First-principles data

| Formula | Space group | System | Method | Remark | Result | observed |
|---|---|---|---|---|---|---|
| Ti2V2Si3Ge | Pmmm | - | r²SCAN+rVV10 | doubtful: it includes the strain energy of another functional's geometry | formation enthalpy -0.4 eV per atom | - |
| rhombohedral SrZrO3 | R3m | - | HSE06 | - | calculated minimum direct energy gap 5.447 eV | - |
| monoclinic CaNd3Mn4O12 | Pm | - | PBE+U | - | cell parameter a 5.468 Å; unit cell dimension b 7.741 Å; c-axis lattice parameter 5.625 Å; lattice parameter β (conventional cell) 90.40 degrees | - |
| BaCaMg4As4 | P2/m | - | rSCAN | - | mean atomic volume 25 Å³/atom | - |
| orthorhombic In3Al3AsSb5 | Pmm2 | - | MACE-MPA-0+D3(BJ) (machine-learned potential) | - | bulk modulus 54 GPa | - |
| orthorhombic Au4CuIn2Sn | Pmm2 | - | PBE+D3(BJ) | - | DOS within ~0.2 eV of E_F 0.352 states/eV per atom | - |
| cubic LaAlO3 | Pm-3m | - | SCAN | - | calculated band gap 4.0 eV | LaAlO3 (amorphous): band gap 5.6 eV |
| hexagonal ordered W0.25Mo0.75Se2 | P-6m2 | uniaxial strain ε = +0.5% along [1-100] | PBE+D3(BJ) | - | cell parameter a 3.289 Å; c-axis lattice parameter 25.47 Å; calculated density 7.701 g/cm3; mean nearest-neighbour (NN) spacing 2.528 Å; shortest W–neighbor distance in the first coordination shell 2.534 Å; distance from tungsten to the furthest atom in its first coordination sphere 2.538 Å | - |
| trigonal ZrW2MoN4 | P3m1 | - | r2SCAN | - | cell parameter a 2.894 Å; c-axis lattice parameter 11.65 Å; calculated density 12.00 g/cm3; mean nearest-neighbour (NN) spacing 2.183 Å | - |
| trigonal WVS2Se2 | P3m1 | - | r2SCAN | doubtful: it includes the strain energy of another functional's geometry | formation enthalpy -0.8 eV per atom | - |
| ZrHfSi4 | P2/c | - | PBEsol | - | mean atomic volume 16 Å³/atom | - |
| orthorhombic HfZrTi2NbN5 | Imm2 | uniaxial strain ε = -1% along [010] | PET-OMAD-S (machine-learned potential) | - | strain energy E_s 1.779 meV/atom; σ (uniaxial, tension positive) -5.598 GPa | - |
| orthorhombic ordered Nb0.25Ta0.75Si | Pmmm | - | PBE | - | DOS within ~0.2 eV of E_F 0.415 states/eV per atom | - |
| WO2 | - | 2D form | PBE | - | calculated minimum direct energy gap 1.884 eV | - |
| orthorhombic Ta3WS8 | Imm2 | biaxial ε_∥ = -1.2%, (010) plane | PBE+D3(BJ) | - | DOS within ~0.4 eV of E_F 0.500 states/eV per atom; strain energy E_s 4.700 meV/atom; avg. in-plane stress (+ = tension) -3.459 GPa | - |
| ZrMoCSi | R3m | - | r2SCAN | - | mean atomic volume 15 Å³/atom | - |
| cubic K2CuLaCl6 | Fm-3m | P = 2 GPa | PBEsol | - | mean atomic volume 26 Å³/atom | - |
| trigonal ZrPtS2Se2 | P-3m1 | strained +4.5% in shear between [1-100] and [11-20] | PBE+D3(BJ) | - | mean nearest-neighbour (NN) spacing 2.517 Å; shortest Se–neighbor distance in the first coordination shell 2.479 Å; distance from selenium to the furthest atom in its first coordination sphere 2.690 Å | - |
| Ge3Si7 | R3m | -1.5% biaxial strain in the (0001) plane | PBE | - | cell parameter a 3.862 Å; c-axis lattice parameter 48.27 Å; calculated density 3.312 g/cm3; mean nearest-neighbour (NN) spacing 2.371 Å; shortest Si–neighbor distance in the first coordination shell 2.362 Å; distance from silicon to the furthest atom in its first coordination sphere 2.423 Å | - |
| trigonal InBN2 | P3m1 | - | PET-OMat-S (machine-learned potential) | - | formation enthalpy 0.2 eV per atom | - |
| Li2Pt7Pd7 | Cm | - | PBE | - | shortest Li–neighbor distance in the first coordination shell 2.755 Å; distance from lithium to the furthest atom in its first coordination sphere 2.802 Å | - |
| monoclinic ordered CdSe0.4Te0.6 | Cm | - | PBE | - | cell parameter a 15.13 Å; unit cell dimension b 4.568 Å; c-axis lattice parameter 11.17 Å; calculated density 5.460 g/cm3; mean nearest-neighbour (NN) spacing 2.742 Å; lattice parameter β (conventional cell) 119.7 degrees | - |
| hexagonal ordered W0.75Mo0.25S2 | P-6m2 | strained +2.25% in shear between [1-100] and [0001] | GFN1-xTB (tight binding) | - | direction-averaged hole mass m_h (harmonic mean) 0.702 m0; strain energy E_s 0.280 meV/atom; τ_shear 0.229 GPa | - |
| orthorhombic BaYO3 | Imma | - | PBE | - | mean atomic volume 17 Å³/atom | - |
| cubic Hg2Re2O7 | Fd-3m | - | PBEsol | - | mean atomic volume 13 Å³/atom | - |
| Nb8V2Ge7 | P-31m | - | PBE | - | largest on-site spin moment 0.000 μ_B | - |
| monoclinic In3BP2As2 | Cm | - | r2SCAN | doubtful: so small a gap may close between the k-points | calculated band gap 0.0 eV | - |
| InCr2FeO4I4 | - | 2D form | r²SCAN+rVV10 | not the ground state | calculated band gap 0.3 eV | - |
| orthorhombic ZrVO4 | Pnna | - | PBE+U | - | largest on-site spin moment 1.020 μ_B | - |
| hcp Sc | - | - | SCAN | - | DOS within ~0.2 eV of E_F 1.941 states/eV per atom | - |
| rock-salt CeO | - | biaxial ε_∥ = -1%, (111) plane | PBE | doubtful | DOS within ~0.2 eV of E_F 2.497 states/eV per atom | - |
| tetragonal NbPdGe | P4/nmm | - | PBEsol | - | formation enthalpy -0.3 eV per atom | - |